Computed values

formula & theory & Pt-I bond length in the first product (bond formed by the reaction) [angstrom] & Mayer bond order of the new Pt-I bond in the first product & q_Pt (Hirshfeld, product 1) [e] & Al–C internuclear separation for the new bond in the second-listed product [angstrom] & Mayer bond order of the new Al-C bond in the second product & Hirshfeld charge of the aluminum atom in the second product [e] \\
\hline
gas-phase ligand exchange Pt(MeCp)(CH3)3 + AlI3 → Pt(MeCp)(CH3)2I + Al(CH3)I2 & ωB97X-D3(BJ) & 2.59 & 0.82 & 0.45 & 1.93 & 1.14 & 0.44 \\